Calculated properties

With PW91, we obtain for Cd4S2TeSe in I-42m an electron effective mass of 0.08 m0.